According to PBEsol, BaNb6S8 in No. 174 has a bulk elastic modulus of 120 GPa.

According to r²SCAN, Y2WMoB8 in Pmc21 has a bulk elastic modulus of 225 GPa.

According to r²SCAN, MnGeO4 in No. 31 has a bulk elastic modulus of 253 GPa.

At the r²SCAN level, Cu7Be6 in P4/m shows a bulk elastic modulus of 156 GPa.

According to r2SCAN+rVV10, stannite silver zinc tin sulfide has a bulk elastic modulus of 65 GPa.

At the PBEsol level, Li2Zn2InGa5As8 in Pmm2 shows a bulk elastic modulus of 64 GPa.

According to r²SCAN, Rb2HgGe in No. 63 has a bulk elastic modulus of 16 GPa.

According to r²SCAN, SrMgZnSb2 in No. 156 has a bulk elastic modulus of 44 GPa.

According to r²SCAN, CuPt-ordered InGaP2 in No. 160 has a bulk elastic modulus of 76 GPa.

At the r²SCAN level, Ge7Si in No. 6 shows a bulk elastic modulus of 71 GPa.

According to r²SCAN, Sc5Zr2TiN8 in No. 166 has a bulk elastic modulus of 234 GPa.

At the r²SCAN level, CoSc3O6 in No. 148 shows a bulk elastic modulus of 196 GPa.

At the r²SCAN level, Ti6Si2C in P-62m shows a bulk elastic modulus of 169 GPa.

According to r²SCAN, Ba3SrSi4 in Pmm2 has a bulk elastic modulus of 37 GPa.

According to r2SCAN+rVV10, KGeSb in No. 160 has a bulk elastic modulus of 31 GPa.

At the r²SCAN level, Ca2Bi2TiTa2O12 in No. 1 shows a bulk elastic modulus of 101 GPa.